DFT-r2SCAN run on trigonal BaCePt2As2 (P-3m1) finished: average volume per atom = 23.9 Å³/atom
DFT-r2SCAN run on orthorhombic Ho3FeB7 (Cmcm) finished: NN B–B separation = 1.70 Å, distance between the nearest iron and boron atoms = 2.25 Å, distance between the nearest holmium and boron atoms = 2.59 Å
r2SCAN+rVV10 run on orthorhombic CsRb2OCl (Amm2) finished: VB1–VB2 splitting = 0.11 eV
r2SCAN+rVV10 run on monoclinic Cs2HgU2Te6 (C2/m) finished: magnetic polarization J = 0.098 T